amorphous InGaZnO4 (a-InGaZnO4), Ga atom (bonded to 4 O; 3.25 Å from the defect) at an O vacancy holding one H (charge -1; as H on metal; the missing O was bonded to 1 In and 3 Zn; nearest metals Zn at 1.7 Å, Zn at 1.9 Å, Zn at 2.6 Å, In at 3.1 Å and Ga at 3.3 Å) / r²SCAN (remark: such values missed their lab check; a learned potential made the glass; metals trap two of the electrons, and in HSE06 such forms are almost never as stable as charge +1) / ⁷¹Ga NMR quadrupolar coupling parameter C_Q 29.4 MHz / electric-field-gradient (EFG) asymmetry η 0.13